Simulation summary

Li2Hg2S3 in I-4m2 | r2SCAN with spin-orbit coupling | overall weight of one spin axis in the CB-edge spin texture with the r2SCAN meta-GGA: 50 % | valence-band-edge valley splitting calculated with r²SCAN: 0.000 meV
PbLa3BiO4(SO4)S2 in Cc, monoclinic | r2SCAN with spin-orbit coupling | overall weight of one spin axis in the CB-edge spin texture with the r2SCAN meta-GGA: 93 % | valence-band-edge valley splitting calculated with r²SCAN: 0.000 meV